DFT results

Si2N2O, PKA on the O sublattice, sinoite phase, lattice parameters c < b < a, knock-on atom bound to 2 Si, supercell of 200 atoms at 0 K, launched in the [-0.18 0.26 1] direction, 61° from head-on toward a bonded neighbour, N atom 2.5 Å ahead and 1.3 Å off the launch line by r²SCAN molecular dynamics -> max. KE of any other atom (E_PKA = 11.9 eV) 1.3 eV, max. KE of any other atom (E_PKA = 14.3 eV) 1.8 eV, max. KE of any other atom (E_PKA = 17.2 eV) 1.5 eV, max. KE of any other atom (E_PKA = 18.8 eV) 1.5 eV, max. KE of any other atom (E_PKA = 20.6 eV) 2.2 eV
amorphous In-Zn oxide (In:Zn = 2:1), O atom (bonded to 3 In and 1 Zn; 2.88 Å from the defect) at interstitial H (charge +1; as a hydroxyl; nearest metals Zn at 2.4 Å, In at 2.5 Å, In at 2.6 Å, In at 2.7 Å and Zn at 2.8 Å) by DFT (r2SCAN) (remark: not checked against measurements; a learned potential made the glass; without the cell's charged background, about 0.2 eV higher per unit of positive charge; with the core hole its sign may differ) -> O 1s XPS binding energy shift (initial-state approximation) referenced to the mean of all O sites in the defect-free film 0.11 eV, initial-state O 1s core-level shift (CLS) from the same atom's binding energy in the pristine structure 0.12 eV
hexagonal Pd2Si [P-62m, hexagonal], lanthanum diffusion by exchange with a vacancy, replacing palladium, with a palladium-site vacancy as its partner by PBEsol on r²SCAN geometries (remark: the same calculation in r2SCAN missed its lab check; the whole cell distorts, so it may depend on the cell's size) -> E_a for diffusion at constant c_v 0.89 eV
an O vacancy with added N near the interface of SiO2 on the polar faces of GaN, 0.7 Å into the amorphous SiO2 from interface 1, the Ga face, (0001), of GaN against SiO2 by DFT (r2SCAN) (remark: one site in one model; not checked against measurements) -> binding energy of N relative to a free N atom (positive if bound), charge state +1 before and after binding 4.35 eV, binding energy of N relative to a free N atom (positive if bound), charge state 0 before and after binding 5.23 eV, binding energy of N relative to a free N atom (positive if bound), charge state -1 before and after binding 6.46 eV, binding energy relative to an isolated N atom (positive if bound) with the Fermi level at the valence band maximum of GaN 2.98 eV, E_b vs. free N atom (E_F = E_v + E_g/2 in GaN, > 0 if bound) 5.23 eV, binding energy with respect to free atomic nitrogen for a Fermi level at the GaN conduction-band edge (positive means favourable) 6.17 eV
alpha-Al2O3 [R-3c], F on O's site next to Mg on Al's site, charge +1, spin 1/2, about C1 symmetry, nucleus: Al with 6 O at 1.85 to 1.95 Å, 1.94 Å from the atom with the most spin by PBEsol on HSE06 geometries (remark: HSE06, which gave the structure, may spread the hole too far; the isotropic part lacks core polarization) -> ²⁷Al isotropic hyperfine coupling constant -10.5 MHz, b(²⁷Al) = (A_∥ − A_iso)/2 0.46 MHz
polar Pca2₁ phase of Hf0.5Zr0.5O2 with 6.25 cat.% Si and 6.25 cat.% Ce, stress-free, Hf14Zr14Si2Ce2O64 SQS supercell, one configuration by DFT (PBEsol) (remark: not checked against measurements) -> mean electronic dielectric constant 5.38
monoclinic HfO2 [P2_1/c, monoclinic], complex of a lutetium dopant on a hafnium site and a tin dopant on a hafnium site (Lu_Hf–Sn_Hf), defect charge of -1 by DFT (r2SCAN) (remark: such values missed their lab check) -> O 1s binding energy shift relative to defect-free bulk in the initial-state approximation (single atom 4.2 Å from the defect centre) -0.42 eV
amorphous mixed oxide of indium, gallium and zinc in the atomic proportions 2:3:1, O atom (bonded to 1 In and 2 Ga; 3.04 Å from the defect) at interstitial H (charge -1; as a hydroxyl; nearest metals Ga at 2.6 Å, Ga at 2.6 Å, Ga at 2.8 Å, Ga at 3.4 Å and Zn at 3.4 Å) by LAK on r²SCAN geometries (remark: such values missed their lab check; a learned potential made the glass; it may ionize in a larger cell; metals trap two of the electrons, and in HSE06 such forms are almost never as stable as charge +1) -> nuclear quadrupole coupling constant C_Q of ¹⁷O 4.73 MHz
amorphous Ga-Zn mixed oxide with a molar Ga-to-Zn ratio of 1:5, O atom (neighbours Ga at 1.82 Å (which has 4 O), Zn at 1.96 Å (4 O), Zn at 1.97 Å (4 O)), defect-free, melt-quenched sample 4 by HSE06 ΔSCF on r²SCAN geometries (remark: not checked against measurements; a learned potential made the glass) -> O 1s chemical shift in binding energy, referenced to the average of all O sites in the defect-free film -0.01 eV
*CH3CH2OH → *CH3CH2O + *H on PF3*-precovered Ir(111), 2.9 PF3* nm⁻², supercell area of 1.03 nm² by rev-vdW-DF2 (remark: not checked against measurements) -> energy of reaction with all species adsorbed separately 0.20 eV
orthorhombic NiSi [Pnma, orthorhombic], free-standing (010) slab, 3 nm thick,, slab of 18 atomic layers, ordered N adlayer (3.5 atoms/nm²) on the top surface by DFT (r2SCAN) -> density of states at the Fermi energy per conductor atom 0.252 states/(eV atom)
near-interface Mo_Al in an a-Al2O3/a-InGaZnO4 stack, layer: amorphous Al2O3, distance from interface 2: 0.6 Å, bonded atoms: 4 O by hybrid DFT (HSE06) (remark: one site in one model; one charge is only metastable; includes a wider rearrangement of the stack; not converged with the cell's size; this method missed its lab check) -> defect level (+2/+1) above E_V of a-InGaZnO4 2.87 eV, trap depth below the conduction band of amorphous InGaZnO4, +2/+1 transition -0.25 eV, defect level (+2/+1) above E_V of a-Al2O3 2.72 eV, trap depth below the conduction band of amorphous Al2O3, +2/+1 transition 2.72 eV